DFT results

| compound | space group | system | theory | remark | formation energy [eV] |
|---|---|---|---|---|---|
| monoclinic Ga4AlAsSb4 | Cm | neutral missing Ga atom (site 2 of 4), vs. pure elements, 30 atoms/cell | OFR2 | doubtful: it includes the strain energy of another functional's geometry | 2.70 |
| monoclinic TaNb2MoCo8 | Cm | neutral missing Co atom (site 1 of 4), vs. pure elements, 36 atoms/cell | SevenNet-l3i5 (machine-learned potential) | - | 1.34 |
| cubic Lu4Ru7Ge6 | Im-3m | neutral Ru-on-Lu antisite, vs. pure elements, 34 atoms/cell | PBEsol | - | 2.89 |
| orthorhombic In2GaAlN4 | Amm2 | neutral missing N atom (next to 2 Ga and 2 In), vs. pure elements, 32 atoms/cell | r2SCAN | - | 2.50 |
| hexagonal Sr6PtBi2 | P-62m | neutral Sr-on-Bi antisite, vs. pure elements, 27 atoms/cell | PBEsol | - | 3.36 |
| Ga3AlSe4 | P63mc | neutral Se vacancy (site 4 of 4), 48-atom cell, from the pure elements | PET-OMAD-S+D3(BJ) (machine-learned potential) | - | 2.69 |
| tetragonal Ca2Pt2Pd2P3 | I-4m2 | neutral Pd-on-P antisite (4-fold site), vs. pure elements, 36 atoms/cell | r2SCAN | - | 3.27 |
| rhombohedral Ti4CrCN4 | R3m | neutral missing C atom, vs. pure elements, 40 atoms/cell | r2SCAN+rVV10 | doubtful: it includes the strain energy of another functional's geometry | 1.77 |
| tetragonal Ir3Pt | P4/mmm | neutral missing Pt atom, Ir-rich case, periodic cell with 48 atoms | LAK | doubtful: it includes the strain energy of another functional's geometry | 0.69 |
| Y3Sc2AlN6 | C2/m | neutral Sc-on-Y antisite (site 2 of 2), 36-atom cell, from the pure elements | r2SCAN+D3(BJ)-ATM | - | -0.54 |
| monoclinic CaLu2Po4 | P2/m | neutral missing Lu atom (site 2 of 2), vs. pure elements, 28 atoms/cell | r2SCAN | - | 4.77 |
| tetragonal Zr2NiAl8 | P4/mmm | neutral missing Al atom (site 2 of 3), vs. pure elements, 33 atoms/cell | AM05 | doubtful: it includes the strain energy of another functional's geometry | 1.46 |
| tetragonal Sc2Ga8Al | P4/mmm | neutral Al-on-Ga antisite (site 3 of 3), vs. pure elements, 44 atoms/cell | r2SCAN+SOC | doubtful: it includes the strain energy of another functional's geometry | 0.08 |
| trigonal Cs2TcF6 | P-3m1 | neutral missing F atom, vs. pure elements, 27 atoms/cell | LDA | doubtful: it includes the strain energy of another functional's geometry | 5.06 |
| tetragonal MgPd5Bi | P4/mmm | neutral Mg self-interstitial, vs. pure elements, 28 atoms/cell | TM | doubtful: it includes the strain energy of another functional's geometry | -1.89 |
| monoclinic Ca6Au5Cu | C2/m | neutral Cu-on-Ca antisite (next to 6 Au and 2 Cu), vs. pure elements, 36 atoms/cell | PBEsol | - | 1.28 |